Formula, Case, Functional, Remark, Initial-state ΔBE(O 1s) vs. the O mean in the defect-free film [eV], Initial-state O 1s core-level binding energy shift relative to the same atom in the defect-free structure [eV]
amorphous InGaZnO4 of low density (5.53 g/cm³), "O atom (bonded to 2 Ga and 1 Zn; 2.95 Å from the defect) at an O vacancy holding two H (charge 0; as two H on metals; the missing O was bonded to 1 In and 2 Ga; nearest metals Ga at 1.6 Å, In at 2.2 Å, Ga at 2.5 Å, Zn at 2.9 Å and Ga at 3.6 Å)", r2SCAN meta-GGA, not checked against measurements; a learned potential made the glass; with the core hole its sign may differ, 0.32, 0.14
non-crystalline In–Ga–Zn oxide with [In]:[Ga]:[Zn] = 3:1:2, "O atom (bonded to 3 In and 1 Zn; 2.80 Å from the defect) at an O vacancy holding one H (charge +1; as H on metal; the missing O was bonded to 1 In and 3 Zn; nearest metals Zn at 2.0 Å, In at 2.1 Å, Zn at 2.4 Å, Zn at 2.5 Å and Zn at 3.4 Å)", r2SCAN meta-GGA, "not checked against measurements; a learned potential made the glass; without the cell's charged background, about 0.2 eV higher per unit of positive charge; with the core hole its sign may differ", -0.13, 0.17
amorphous indium-gallium oxide (1:1 In:Ga), "O atom (bonded to 2 In and 1 Ga; 2.85 Å from the defect) at an O vacancy (charge +2; the missing O was bonded to 2 In and 1 Ga; nearest metals In at 2.2 Å, In at 2.4 Å, Ga at 2.8 Å, Ga at 3.1 Å and Ga at 3.4 Å)", r2SCAN meta-GGA, "not checked against measurements; a learned potential made the glass; includes a lasting rearrangement of the glass; without the cell's charged background, about 0.2 eV higher per unit of positive charge; with the core hole its sign may differ", -0.09, 0.20
non-crystalline In–Ga–Zn oxide with [In]:[Ga]:[Zn] = 2:2:1, "O atom (bonded to 2 In and 1 Ga; 1.82 Å from the defect) at interstitial H (charge +1; as a hydroxyl; nearest metals In at 2.4 Å, In at 2.6 Å, Ga at 2.7 Å, In at 3.1 Å and In at 3.3 Å)", r2SCAN meta-GGA, "not checked against measurements; a learned potential made the glass; includes a lasting rearrangement of the glass; without the cell's charged background, about 0.2 eV higher per unit of positive charge; with the core hole its sign may differ", 0.13, 0.07
non-crystalline In–Ga–Zn oxide with [In]:[Ga]:[Zn] = 1:4:1, "O atom (bonded to 2 In and 1 Zn; to 2 In, 1 Ga and 1 Zn without the defect; 3.10 Å from the defect) at interstitial H (charge -1; as a hydroxyl; nearest metals Ga at 2.4 Å, Ga at 2.4 Å, Ga at 2.5 Å, In at 2.7 Å and In at 2.9 Å)", r2SCAN meta-GGA, "not checked against measurements; a learned potential made the glass; metals trap two of the electrons, and in HSE06 such forms are almost never as stable as charge +1; includes a lasting rearrangement of the glass; without the cell's charged background, about 0.2 eV higher per unit of positive charge; with the core hole its sign may differ", -0.65, -0.88
amorphous gallium-zinc oxide (1:1 Ga:Zn), "O atom (bonded to 2 Ga and 1 Zn; 3.47 Å from the defect) at an O vacancy (charge 0; the missing O was bonded to 2 Ga and 2 Zn; nearest metals Zn at 1.7 Å, Ga at 1.8 Å, Ga at 1.8 Å, Zn at 2.6 Å and Zn at 3.1 Å)", r2SCAN meta-GGA, not checked against measurements; a learned potential made the glass; with the core hole its sign may differ, 0.28, -0.11
non-crystalline In–Ga–Zn oxide with [In]:[Ga]:[Zn] = 3:2:1, "O atom (bonded to 2 In, 1 Ga and 1 Zn; 2.43 Å from the defect) at an O vacancy (charge 0; the missing O was bonded to 2 In and 2 Ga; nearest metals In at 1.9 Å, Ga at 2.2 Å, In at 2.3 Å, Ga at 2.4 Å and In at 2.9 Å)", r2SCAN meta-GGA, not checked against measurements; a learned potential made the glass; with the core hole its sign may differ, 0.59, 0.33
amorphous indium-zinc oxide (1:3 In:Zn), "O atom (bonded to 1 In and 3 Zn; 3.25 Å from the defect) at interstitial H (charge -1; as H on metal; nearest metals Zn at 1.7 Å, Zn at 1.8 Å, Zn at 2.5 Å, Zn at 2.6 Å and Zn at 3.0 Å)", r2SCAN meta-GGA, "not checked against measurements; a learned potential made the glass; usually not the lowest form at this charge; includes a lasting rearrangement of the glass; without the cell's charged background, about 0.2 eV higher per unit of positive charge; with the core hole its sign may differ", 0.27, -0.17
amorphous In-Ga-Zn oxide (In:Ga:Zn = 10:1:1), "O atom (neighbours In at 2.06 Å (which has 5 O), In at 2.08 Å (4 O), In at 2.11 Å (5 O); 2.64 Å from the defect) at interstitial H (charge -1; as H on metal; nearest metals In at 1.9 Å, In at 2.2 Å, In at 2.6 Å, In at 3.2 Å and In at 3.3 Å)", r2SCAN meta-GGA, "not checked against measurements; a learned potential made the glass; usually not the lowest form at this charge; without the cell's charged background, about 0.2 eV higher per unit of positive charge; with the core hole its sign may differ", -0.32, -0.33
non-crystalline In–Ga–Zn oxide with [In]:[Ga]:[Zn] = 1:2:1, "O atom (bonded to 3 In and 1 Zn; 3.06 Å from the defect) at interstitial H (charge +1; as a hydroxyl; nearest metals Ga at 2.4 Å, In at 2.6 Å, In at 2.7 Å, In at 2.9 Å and In at 3.0 Å)", r2SCAN meta-GGA, "not checked against measurements; a learned potential made the glass; without the cell's charged background, about 0.2 eV higher per unit of positive charge; with the core hole its sign may differ", -0.31, 0.03
non-crystalline In–Ga–Zn oxide with [In]:[Ga]:[Zn] = 4:1:1, "O atom (bonded to 3 In and 1 Ga; 3.01 Å from the defect) at interstitial H (charge +1; as a hydroxyl; nearest metals In at 2.7 Å, In at 2.7 Å, In at 2.8 Å, In at 3.0 Å and In at 3.1 Å)", r2SCAN meta-GGA, "not checked against measurements; a learned potential made the glass; the structure isn't a minimum in HSE06; includes a lasting rearrangement of the glass; without the cell's charged background, about 0.2 eV higher per unit of positive charge; with the core hole its sign may differ", 0.17, -0.17
non-crystalline In–Ga–Zn oxide with [In]:[Ga]:[Zn] = 2:1:1, "O atom (bonded to 3 In and 1 Ga; 2.41 Å from the defect) at interstitial H (charge -1; as a hydroxyl; nearest metals Zn at 2.5 Å, Zn at 2.6 Å, Ga at 2.7 Å, In at 2.8 Å and Ga at 3.0 Å)", r2SCAN meta-GGA, "not checked against measurements; a learned potential made the glass; the structure isn't a minimum in HSE06; metals trap two of the electrons, and in HSE06 such forms are almost never as stable as charge +1; includes a lasting rearrangement of the glass; without the cell's charged background, about 0.2 eV higher per unit of positive charge; with the core hole its sign may differ", 0.00, 0.27
non-crystalline In–Ga–Zn oxide with [In]:[Ga]:[Zn] = 1:3:2, "O atom (bonded to 3 Ga; 2.78 Å from the defect) at an O vacancy holding one H (charge +1; as H on metal; the missing O was bonded to 2 Ga and 1 Zn; nearest metals Ga at 2.0 Å, Ga at 2.0 Å, Zn at 2.9 Å, Ga at 3.2 Å and Ga at 3.3 Å)", r2SCAN meta-GGA, "not checked against measurements; a learned potential made the glass; without the cell's charged background, about 0.2 eV higher per unit of positive charge; with the core hole its sign may differ", 0.81, 0.27
amorphous Ga2O3, "O atom (neighbours Ga at 1.84 Å (which has 4 O), Ga at 1.88 Å (4 O), Ga at 1.95 Å (5 O); 2.58 Å from the defect) at interstitial H (charge -1; as H on metal; nearest metals Ga at 1.6 Å, Ga at 2.5 Å, Ga at 2.6 Å, Ga at 2.8 Å and Ga at 3.7 Å)", r2SCAN meta-GGA, "not checked against measurements; a learned potential made the glass; usually not the lowest form at this charge; includes a lasting rearrangement of the glass; without the cell's charged background, about 0.2 eV higher per unit of positive charge; with the core hole its sign may differ", 0.20, -0.55
amorphous In-Ga-Zn oxide (In:Ga:Zn = 4:2:3), "O atom (bonded to 1 In, 1 Ga and 1 Zn; 2.97 Å from the defect) at interstitial H (charge -1; as H on metal; nearest metals In at 1.9 Å, In at 2.1 Å, In at 3.0 Å, Zn at 3.3 Å and Ga at 3.6 Å)", r2SCAN meta-GGA, "not checked against measurements; a learned potential made the glass; usually not the lowest form at this charge; without the cell's charged background, about 0.2 eV higher per unit of positive charge; with the core hole its sign may differ", -0.11, -0.03
amorphous In-Ga-Zn oxide (In:Ga:Zn = 1:1:2), "O atom (bonded to 1 In and 2 Zn; 3.68 Å from the defect) at an O vacancy (charge 0; the missing O was bonded to 1 Ga and 2 Zn; nearest metals Ga at 1.5 Å, Zn at 1.6 Å, Zn at 2.0 Å, Zn at 3.5 Å and Zn at 3.6 Å)", r2SCAN meta-GGA, not checked against measurements; a learned potential made the glass; with the core hole its sign may differ, -0.41, 0.06
amorphous In-Ga oxide (In:Ga = 3:1), "O atom (bonded to 2 In and 1 Ga; 3.01 Å from the defect) at an O vacancy (charge 0; the missing O was bonded to 1 In and 2 Ga; nearest metals Ga at 1.5 Å, In at 1.9 Å, Ga at 2.4 Å, Ga at 2.7 Å and Ga at 3.5 Å)", r2SCAN meta-GGA, not checked against measurements; a learned potential made the glass; with the core hole its sign may differ, -0.78, -0.18
amorphous gallium-zinc oxide (1:5 Ga:Zn), "O atom (bonded to 2 Ga and 2 Zn; 3.09 Å from the defect) at an O vacancy holding one H (charge +1; as H on metal; the missing O was bonded to 4 Zn; nearest metals Zn at 1.8 Å, Zn at 1.9 Å, Zn at 1.9 Å, Zn at 2.7 Å and Ga at 3.8 Å)", r2SCAN meta-GGA, "not checked against measurements; a learned potential made the glass; without the cell's charged background, about 0.2 eV higher per unit of positive charge; with the core hole its sign may differ", 0.88, 0.17
amorphous gallium-zinc oxide (2:1 Ga:Zn), "O atom (bonded to 3 Ga; 3.75 Å from the defect) at interstitial H (charge +1; as a hydroxyl; nearest metals Zn at 2.2 Å, Zn at 2.4 Å, Zn at 2.5 Å, Ga at 2.7 Å and Zn at 2.9 Å)", r2SCAN meta-GGA, "not checked against measurements; a learned potential made the glass; without the cell's charged background, about 0.2 eV higher per unit of positive charge; with the core hole its sign may differ", 0.39, -0.03
amorphous In-Zn oxide (In:Zn = 1:1), "O atom (bonded to 4 Zn; 2.34 Å from the defect) at interstitial H (charge +1; as a hydroxyl; nearest metals Zn at 2.5 Å, Zn at 2.6 Å, Zn at 2.6 Å, Zn at 2.7 Å and Zn at 2.7 Å)", r2SCAN meta-GGA, "not checked against measurements; a learned potential made the glass; the structure isn't a minimum in HSE06; includes a lasting rearrangement of the glass; without the cell's charged background, about 0.2 eV higher per unit of positive charge; with the core hole its sign may differ", 0.48, 0.09
non-crystalline In–Ga–Zn oxide with [In]:[Ga]:[Zn] = 1:3:6, "O atom (bonded to 2 In and 1 Zn; 3.52 Å from the defect) at interstitial H (charge -1; as H on metal; nearest metals Ga at 1.6 Å, Zn at 2.1 Å, In at 2.7 Å, Zn at 3.2 Å and Ga at 3.3 Å)", r2SCAN meta-GGA, "not checked against measurements; a learned potential made the glass; usually not the lowest form at this charge; includes a lasting rearrangement of the glass; without the cell's charged background, about 0.2 eV higher per unit of positive charge; with the core hole its sign may differ", -0.54, -0.33
amorphous In-Ga-Zn oxide (In:Ga:Zn = 5:1:6), "O atom (bonded to 1 In and 3 Zn; to 3 Zn without the defect; 3.54 Å from the defect) at an O vacancy holding one H (charge +1; as H on metal; the missing O was bonded to 2 In and 2 Zn; nearest metals Zn at 2.0 Å, In at 2.2 Å, Zn at 2.2 Å, In at 2.3 Å and Ga at 3.7 Å)", r2SCAN meta-GGA, "not checked against measurements; a learned potential made the glass; without the cell's charged background, about 0.2 eV higher per unit of positive charge; with the core hole its sign may differ", 0.37, 0.18
amorphous indium-zinc oxide (5:1 In:Zn), "O atom (bonded to 2 In and 1 Zn; 2.73 Å from the defect) at interstitial H (charge +1; as a hydroxyl; nearest metals In at 2.4 Å, Zn at 2.5 Å, In at 2.6 Å, Zn at 2.9 Å and In at 3.2 Å)", r2SCAN meta-GGA, "not checked against measurements; a learned potential made the glass; without the cell's charged background, about 0.2 eV higher per unit of positive charge; with the core hole its sign may differ", -0.38, 0.04
amorphous indium-zinc oxide (1:5 In:Zn), "O atom (bonded to 2 In and 2 Zn; 3.07 Å from the defect) at an O vacancy holding one H (charge +1; as H on metal; the missing O was bonded to 3 In; nearest metals In at 2.1 Å, In at 2.2 Å, In at 2.9 Å, In at 3.5 Å and Zn at 3.6 Å)", r2SCAN meta-GGA, "not checked against measurements; a learned potential made the glass; without the cell's charged background, about 0.2 eV higher per unit of positive charge; with the core hole its sign may differ", 0.08, 0.09